Simulation summary

According to PET-OMat-S (machine-learned potential), Y2S2Te (P-3m1) (remark: without LO-TO splitting) has a highest phonon wavenumber at q = 0 (without LO–TO splitting) of 278 cm^-1. According to r2SCAN, Ba2CaRuS6 (I4/m) has a volume per atom of 24.0 A^3/atom.